When CaSn3Br8 (R-3m, #166) is calculated with r²SCAN+rVV10, the ab-plane effective electron mass is 0.41 m_e and the electron effective mass along [001] is 8.9 m_e.
We ran r²SCAN+rVV10 on C16H13NO3S2 (P21) and found that its electron effective mass along b is 3.8 m_e and its me* at 3° from a is 26 m_e.
When Na7U5Si4O24 (P-1, #2) is calculated with r²SCAN+U, the effective mass of electrons along the crystallographic a axis is 43 m_e.
When Na3Tl2I5 (R-3m, #166) is calculated with r²SCAN+rVV10, the ab-plane effective electron mass is 0.70 m_e and the electron effective mass along [001] is 0.60 m_e.
We ran r2SCAN meta-GGA on Tl2CuAsO4 (P21/c, #14) and found that its me* at 7° from a is 0.47 m_e, its electron effective mass along b is 0.83 m_e and its electron m* at 7° relative to the a–b plane normal is 1.8 m_e.
When PuSe2Br2 (P-1, #2) is calculated with r²SCAN+rVV10, the effective mass of electrons along the crystallographic a axis is 23 m_e.
When C28H24N6 (P-1, #2) is calculated with r²SCAN+rVV10, the effective mass of electrons at an angle of 11° to the crystallographic b axis is 1.7 m_e, the effective electron mass at 24° to the [1−11] direction is 8.4 m_e and the electron mass in a direction 9° away from the perpendicular to the b–c plane is 10 m_e.
We ran r²SCAN+U on CdNiGe2O6 (C2/c, #15) and found that its electron m* at 2° relative to the a–b plane normal is 0.29 m_e, its me* at 2° from a is 0.32 m_e and its electron effective mass along b is 0.33 m_e.
When Na3Si3N5 (P-1) is calculated with r2SCAN meta-GGA, the electron mass in a direction 23° away from the perpendicular to the b–c plane is 0.38 m_e, the effective electron mass at 8° to the [11−1] direction is 0.47 m_e and the effective electron mass at 12° to the [011] direction is 0.48 m_e.
We ran r2SCAN meta-GGA on PdS2O7 (palladium(II) disulfate) (P21/c, #14) and found that its electron m* at 3° relative to the c axis is 13 m_e and its electron effective mass along b is 48 m_e.
We ran r²SCAN+rVV10 on HgPuCl6 (C2/m, #12) and found that its effective electron mass at 9° to the [10−1] direction is 4.5 m_e and its effective electron mass at 9° to the [101] direction is 8.3 m_e.
When Re2P5 (P-1, #2) is calculated with r2SCAN meta-GGA, the me* at 6° from a is 1.4 m_e, the effective electron mass at 23° to the [11−1] direction is 2.0 m_e and the effective electron mass at 15° to the [011] direction is 11 m_e.